DFT results

| Formula | System | Theory | Nearest-neighbor Au–N distance [angstrom] | d(Au–N) for the 2nd closest N atom [angstrom] | Nearest-neighbor Au–Al distance [angstrom] | d(Au–Al) for the 2nd closest Al atom [angstrom] |
|---|---|---|---|---|---|---|
| AlN | $\mathrm{Au_{i}}$, charge state +1 | HSE06 hybrid DFT | 1.95 | 2.07 | 2.23 | 2.36 |